LiPtIn2 [Fm-3m, #225] / r2SCAN, from the optical spectrum / plasma energy of the free electrons 7.24 eV
Cu3MgS8 [C2/m, #12] / r2SCAN, from the optical spectrum / plasma energy of the free electrons 3.64 eV
BaPtAl2 [Cmcm] / r2SCAN, from the optical spectrum / plasma energy of the free electrons 3.72 eV
Rh4AgIn24Sn4 [P4/m, #83], wavelength: 633, thickness: 10 / r2SCAN, from the optical spectrum / plasma energy of the free electrons 3.44 eV
ThPoTe3 [P4/nmm, #129], wavelength: 1100, thickness: 10 / r2SCAN, from the optical spectrum / plasma energy of the free electrons 5.40 eV
CaMgTl2 [Fm-3m, #225] / r2SCAN, from the optical spectrum / plasma energy of the free electrons 5.40 eV
LuPd2Zn [Fm-3m] / r2SCAN, from the optical spectrum / plasma energy of the free electrons 7.14 eV
KPtB [Cmce, #64] / r2SCAN, from the optical spectrum / plasma energy of the free electrons 3.28 eV
TlPbTe2Cl2 [P4mm], wavelength: 1550, thickness: 10 / r2SCAN, from the optical spectrum / plasma energy of the free electrons 5.29 eV
ordered Mg0.75Cd0.25 [I4/mmm, #139] / r2SCAN, from the optical spectrum / plasma energy of the free electrons 7.56 eV
LiPdGa2 [Fm-3m, #225] / r2SCAN, from the optical spectrum / plasma energy of the free electrons 7.24 eV
Ti2Pd3AgIn2 [Pn-3m] / r2SCAN, from the optical spectrum / plasma energy of the free electrons 3.58 eV
Cr3GeC [Cmcm, #63], wavelength: 633, thickness: 10 / PBEsol, from the optical spectrum / plasma energy of the free electrons 2.66 eV
TiNiSb [F-43m] / r2SCAN, from the optical spectrum / plasma energy of the free electrons 2.38 eV
LiHgI [Cmcm, #63] / r2SCAN+rVV10, from the optical spectrum / plasma energy of the free electrons 2.55 eV
Mg5Hg4Sb [P4/mmm, #123], wavelength: 633, thickness: 10 / PBEsol, from the optical spectrum / plasma energy of the free electrons 8.42 eV
PbPo6Te2 [R-3, #148] / r2SCAN, from the optical spectrum / plasma energy of the free electrons 6.74 eV
Hf2CN [R-3m] / r2SCAN, from the optical spectrum / plasma energy of the free electrons 6.94 eV
LiCaGa [Pnma, #62], wavelength: 350, thickness: 10 / PBEsol, from the optical spectrum / plasma energy of the free electrons 3.52 eV
LuMgPd2 [P4/mmm, #123] / r2SCAN, from the optical spectrum / plasma energy of the free electrons 6.37 eV
ZrBi [Pm-3m, #221] / r2SCAN+rVV10, from the optical spectrum / plasma energy of the free electrons 5.44 eV
RbAuC4 [Fmmm] / r2SCAN+rVV10, from the optical spectrum / plasma energy of the free electrons 3.63 eV
Pt3Ga2Al3Si [P3m1, #156] / r2SCAN, from the optical spectrum / plasma energy of the free electrons 6.68 eV
PdSbTe [P213, #198] / r2SCAN+rVV10, from the optical spectrum / plasma energy of the free electrons 3.77 eV
LiCuS4 [P2/m, #10] / r2SCAN, from the optical spectrum / plasma energy of the free electrons 4.44 eV
BaPdBi2 [Cmcm, #63] / r2SCAN+rVV10, from the optical spectrum / plasma energy of the free electrons 3.54 eV
KNaSn [P63/mmc, #194], wavelength: 1064, thickness: 10 / PBEsol, from the optical spectrum / plasma energy of the free electrons 4.62 eV
Y2ScSi2 [P4/mbm, #127] / r2SCAN, from the optical spectrum / plasma energy of the free electrons 2.44 eV
ZrTe3 [P21/m, #11], wavelength: 633, thickness: 10 / r2SCAN, from the optical spectrum / plasma energy of the free electrons 4.02 eV
Hf4CN3 [R-3m, #166], wavelength: 800, thickness: 10 / PBEsol, from the optical spectrum / plasma energy of the free electrons 7.37 eV
KCu2Se2 [I4/mmm, #139] / r2SCAN+rVV10, from the optical spectrum / plasma energy of the free electrons 2.68 eV
NbSiSb [P4/nmm, #129] / r2SCAN, from the optical spectrum / plasma energy of the free electrons 2.42 eV